formula	symmetry	functional	result
Cr2Cs2N2O15U	#2	r²SCAN shifted to the HSE06 gap	refractive index at 589 nm for light polarized at 37° to a 1.79; n at 589 nm along the indicatrix axis 43° from the crystallographic c axis 1.86; refractive index at 589 nm for light polarized at 36° to b 1.93
AsAuBa2	#160	r²SCAN+rVV10	shear modulus 13.5 GPa; Young's modulus 34.8 GPa; Poisson's ratio ν 0.29; density 6.10 g/cm³; bulk modulus under hydrostatic loading 27.8 GPa; universal elastic anisotropy (AU) 0.33
LaScPt2Sn2	P-3m1	r²SCAN	mean atomic volume 22.4 Å3/atom
Ag2P2Th	#164	r²SCAN	average Bader volume of Th 21.4 Å3; average Bader volume of Ag 19.6 Å3; average Bader volume of P 22.4 Å3